DFT results

crystal; symmetry; case; method; remark; result
CH3CHCHC adsorbed on the Al-terminated Ni2Al3(10-11) surface; -; -; rev-vdW-DF2; this method missed its lab check; formation energy (reference species: CH4(g), H2(g)) 3.24 eV
tantalum palladium telluride (Ta4Pd3Te16); C2/m, no. 12; r2SCAN-optimized geometry with lattice parameters b < c < a; HSE06 + Boltzmann transport with a constant mean free path; "the same calculation in r2SCAN missed its lab check; without dispersion, so weakly bound layers or chains may lie too far apart; the mean Hall coefficient's sign depends on the scattering that is assumed; may not be converged; so anisotropic that a polycrystal's value can lie far from the mean"; "apparent carrier concentration from the magnitude of the mean Hall coefficient at 295 K 0.621 ×10²² cm⁻³; carrier Hall mobility normalised to a mean free path of 1 nm at 295 K 1.99 cm2/V·s"
alpha-quartz SiO2; P3221; B on Si's site next to interstitial Cu, net spin 1 μB at charge +1 and 0 μB at charge 0; HSE06; "from an extrapolated curve; such barriers missed their lab check, and real ones can be far lower"; Eb,p (classical, CC diagram, q = 0 before capture) 0.63 eV
CCCHCHO adsorbate on Rh(100); -; -; RPBE//rev-vdW-DF2; the same calculation in rev-vdW-DF2 missed its lab check; ΔEf (vs. CH4(g), H2O(g), H2(g)) 6.02 eV
fluorinated bixbyite In2O3(111) with 10.1 F/nm²; -; etch step HF(g) → F (on 1 In) + H (on 1 O) (HF splitting its H-F bond, starting over In and O), 1.78 nm² supercell; r²SCAN+rVV10; the surface has many forms, and lower ones may exist; "Bader charge of the reacting In atom at the transition state 2.06 e; Bader charge of the reacting O atom at the transition state -1.27 e; Bader charge of the reacting F atom at the transition state -0.73 e; Bader charge of the reacting H atom at the transition state 0.69 e"
amorphous ternary oxide containing gallium and zinc in a mole ratio of 2 to 1; -; "O atom (neighbours Ga at 1.84 Å (which has 4 O), Ga at 1.87 Å (4 O), Zn at 1.99 Å (3 O); 3.4 Å from the defect) at an O vacancy (charge +1; the missing O was bonded to 2 Ga and 2 Zn; nearest metals Zn at 1.8 Å, Zn at 1.8 Å, Ga at 2.1 Å, Ga at 2.4 Å and Ga at 3.5 Å)"; r2SCAN; "not checked against measurements; a learned potential made the glass; this form is never the stable one in HSE06"; "¹⁷O Fermi contact term -47.8 MHz; smallest-magnitude principal component of the oxygen-17 hyperfine interaction -40.3 MHz; ¹⁷O HFC tensor principal value of intermediate magnitude -40.6 MHz; largest-magnitude principal value of the ¹⁷O hyperfine tensor -62.3 MHz"
zinc-blende GaP; F-43m; N on P's site next to a vacancy of P, charge -1; r2SCAN; "such values missed their lab check, which had only other elements; one k-point can split like atoms by about 0.3 eV"; "initial-state Ga 2p core-level shift ΔEB with respect to the perfect crystal for the atom at 0.9 Å from the defect centre 0.29 eV; initial-state Ga 2p core-level shift ΔEB with respect to the perfect crystal for the atom at 2.5 Å from the defect centre 0.20 eV; initial-state Ga 2p core-level shift ΔEB with respect to the perfect crystal for the atom at 2.7 Å from the defect centre 0.12 eV; initial-state Ga 2p core-level shift ΔEB with respect to the perfect crystal for the atom at 2.9 Å from the defect centre -0.03 eV; initial-state Ga 2p core-level shift ΔEB with respect to the perfect crystal for the atom at 3.0 Å from the defect centre 0.18 eV; initial-state P 2p core-level shift ΔEB with respect to the perfect crystal for the atom at 3.0 Å from the defect centre -0.15 eV"
a-In–Ga–Zn–O with cation ratio In:Ga:Zn = 2:3:1; -; "O atom (bonded to 1 In and 2 Ga; 3.48 Å from the defect) at interstitial H (charge +1; as a hydroxyl; nearest metals In at 2.5 Å, In at 2.6 Å, In at 2.8 Å, In at 2.9 Å and Ga at 3.1 Å)"; r2SCAN; "not checked against measurements; a learned potential made the glass; without the cell's charged background, about 0.2 eV higher per unit of positive charge; with the core hole its sign may differ"; "initial-state chemical shift of the O 1s binding energy from its mean in the defect-free film -0.25 eV; O 1s binding energy shift in the initial-state approximation, relative to the same atom without the defect 0.25 eV"
amorphous ternary oxide containing gallium and zinc in a mole ratio of 1 to 5; -; "Zn atom (bonded to 4 O; 3.60 Å from the defect) at interstitial H (charge -1; as H on metal; nearest metals Zn at 1.7 Å, Zn at 1.7 Å, Ga at 2.9 Å, Zn at 3.2 Å and Zn at 3.2 Å)"; LAK on r²SCAN geometries; "such values missed their lab check; a learned potential made the glass; usually not the lowest form at this charge"; ⁶⁷Zn quadrupole coupling C_Q (eQV_zz/h) 19.4 MHz
the aqueous equilibrium [Ba(H2O)9]²⁺ + C6H4O2²⁻ ⇌ [Ba(C6H4O2)(H2O)6] + 3 H2O; -; ligand, in any protonation state: catecholate; ωB97M-V/C-PCM//B3LYP-D4 with no outer waters; the same calculation in ωB97M-V/SMD missed its lab check; log K for binding at 25 °C 18.2
copper; Fm-3m, no. 225; Cl randomly substituted for Cu, 5.8 for every 100 atomic sites of the perfect crystal; PBEsol; -; "d_min(Cl–Cl) 2.84 Å; minimum Cl–Cu nearest-neighbor distance 2.28 Å; d_min(Cu–Cu) 2.31 Å"
rock-salt magnesium monoxide; -; pair made of a magnesium monovacancy and a scandium-on-magnesium substitution, charge +2, spin 3/2, about C2v symmetry, nucleus: Mg with 6 O at 2.01 to 2.24 Å, 2.24 Å from the atom with the most spin, mean of 2 alike; HSE06; -; "²⁵Mg NQCC 5.72 MHz; EFG asymmetry parameter η 0.04; local spin population from Voronoi analysis 0.007 electrons; site-projected net spin of s character (PAW sphere) -0.002 electrons; integrated p spin density inside the atomic PAW sphere 0.001 electrons; Nd↑ − Nd↓ in the atom's PAW sphere 0.002 electrons"
reconstructed a-Al2O3 surface with F; -; one impact of a neutral 35 eV Ar atom, incidence 0° from the normal, target 0.1 Å from the outermost atom, F, straight path 0.07 Å from F elevated 1.3 Å above the top and 0.98 Å from Al at the top, T_slab = 0 K; r²SCAN+rVV10 on r²SCAN geometries; "not checked against measurements; one trajectory, not a mean; a learned potential made the glass"; net energy change of the relaxed slab plus any departed species at rest, relative to the pristine slab and the free projectile 1.58 eV
amorphous Ga-Zn oxide (Ga:Zn = 1:2); -; "Zn atom (neighbours O at 1.90, 1.94 and 2.09 Å; H at 1.68 Å; nearest metal Zn at 3.04 Å; 1.68 Å from the defect) at an O vacancy holding one H (charge +1; as H on metal; the missing O was bonded to 1 Ga and 3 Zn; nearest metals Zn at 1.7 Å, Zn at 2.3 Å, Zn at 2.5 Å, Zn at 2.6 Å and Ga at 3.3 Å)"; LAK on r²SCAN geometries; "such values missed their lab check; a learned potential made the glass; includes a lasting rearrangement of the glass; the sign means little, as η is near 1"; "⁶⁷Zn quadrupole coupling C_Q (eQV_zz/h) -19.8 MHz; EFG asymmetry parameter η 0.98"
dissociation of adsorbed HI into H* and I* on Mo(321) at an I precoverage of 6.3 nm⁻²; -; supercell area of 1.11 nm²; optB88-vdW//rev-vdW-DF2; "the same calculation in rev-vdW-DF2 missed its lab check on clean surfaces' barriers; an adsorbed state may be short-lived"; forward activation barrier from the adsorbed reactant 0.10 eV
gaseous La(C5HMe4)3 (C5HMe4 has SMILES Cc1c(C)c(C)[cH-]c1C); -; from the crystal with space group R-3, 2 formula units per primitive cell, hypothetical packing copied from the Ce analogue; rev-vdW-DF2; -; "molecular dipole moment 0.03 D; lowest harmonic vibrational frequency 37 cm⁻¹; average lanthanum–carbon bond length 2.843 Å"
amorphous ternary oxide containing indium and gallium in a mole ratio of 1 to 1; -; "O atom (bonded to 2 In and 1 Ga; 2.84 Å from the defect) at an O vacancy (charge +2; the missing O was bonded to 2 In and 1 Ga; nearest metals In at 1.9 Å, In at 2.3 Å, Ga at 2.6 Å, Ga at 3.1 Å and In at 3.2 Å)"; r2SCAN; "such values missed their lab check; a learned potential made the glass"; "¹⁷O quadrupolar coupling constant C_Q 4.13 MHz; EFG asymmetry parameter η 0.23"
zinc-blende AlAs; F-43m; Be on Al's site next to Te on As's site, charge 0, atom: Al with 3 As at 2.44 Å and 1 Te at 2.67 Å, 2.7 Å from the defect; HSE06 ΔSCF on r²SCAN geometries; "such values missed their lab check, which had only other elements; one k-point can split like atoms by about 0.3 eV"; Al 2p core-level shift (CLS) referenced to the ideal bulk crystal 0.25 eV
a shorted capacitor of tetragonal (P4mm) PbTiO3 (001) between Pt(001) electrodes; -; 17 cation planes thick, ending in TiO2, fcc Pt strained to fit the film, abrupt single-domain model, with Al in place of all the outermost cations at its top interface, polarized toward the top interface; r²SCAN+rVV10; not checked against measurements; "out-of-plane strain at the film center relative to bulk with the same in-plane lattice parameters -1.5 %; mean out-of-plane polar shift between the cation and anion sublattices in the bulk 0.41 Å"
a bilayer of BiTeI (Te-Bi-I from the bottom) with its upper layer shifted 5/6 of the cell's long diagonal from AbC CaB stacking; -; sites lettered from the bottom, anions in capitals, AbC AbC is at 1/3; r²SCAN+rVV10; not checked against measurements; "stacking energy relative to AbC AbC 59.69 meV per unit cell; vertical separation between the closest atomic planes of neighboring layers 3.780 Å; ΔV (top vacuum − bottom vacuum) -759.7 mV"
pristine GaN(10-10) after adsorption of 6.1 HBr/nm²; -; 0.99 nm² supercell; r²SCAN+rVV10; from a provisional projection; "average Br–Ga ICOHP of added Br bonded to 1 Ga -6.45 eV; ICOBI-derived mean bond order of Br–Ga bonds formed by added Br having 1 Ga in the first coordination shell 0.91"
(111) face of bare platinum; -; ordered monolayer of the phosphonic acid C12H24F3O3P (R-PO(OH)2 → RPO3H* + ½ H2, R = 12,12,12-trifluorododecyl), 5 molecules/nm², 1 per cell; r²SCAN+rVV10 on rev-vdW-DF2 geometries; "not checked against measurements; includes a rearrangement of the surface"; monolayer formation energy per molecule from the uncoated substrate and the vapor (negative values favorable) -2.02 eV
Al0.67Sc0.33N in the sodium chloride structure with Zn occupying 2.08% of the cation positions and O occupying 2.08% of the anion positions; -; stress-free, Al31Sc16ZnN47O SQS supercell, one configuration; r²SCAN+rVV10; -; "effective coordination number of N 5.8; average first-shell bond length of N 2.095 Å; effective coordination number of O 4.3; average first-shell bond length of O 2.042 Å"
monoclinic zirconium(IV) oxide; -; pair made of an oxygen monovacancy and a niobium-on-zirconium substitution, lowest-energy structure taken separately for each charge; r2SCAN; "the supercell may bias an open shell's anisotropy; not checked against measurements"; "strain derivative of the formation energy in charge state 0 under tensile biaxial strain in the (001) plane 36 meV/%; dE_f/dε (uniaxial stress ∥ [100], tensile ε > 0, q = 0) 11 meV/%"